Computed values

formula  functional  remark  transition level above valence band (+1/0) [eV]  transition level below conduction band (+1/0) [eV]  transition level relative to the vacuum level (+1/0) [eV]  transition level above valence band (-1/-2) [eV]  transition level below conduction band (-1/-2) [eV]  transition level relative to the vacuum level (-1/-2) [eV]
vacancy of Mo beside O on Se's site in free-standing monolayer 2H-MoSe2  HSE  a charge is only barely stable; such values missed their lab check  0.14  1.83  -5.58  1.93  0.04  -3.79